SCAN+rVV10 gives Sb substituting for Se (site 7 of 7) in a sheet of Sn4SSe7 (1 in 21) (remark: doubtful) a workfunction of 5.92 eV.